Li3CrO4 [P212121, No. 19]
functional: r2SCAN+U and HSE06
strongest infrared line: 775 cm-1
strongest infrared line's intensity: 600 km/mol
total infrared intensity: 4877 km/mol
highest polar longitudinal frequency: 937 cm-1